DFT results

r²SCAN gives Si: the Si(001) surface with 4 N and 2 H added, structure 8160f4 an energy from the start of -0.65 eV.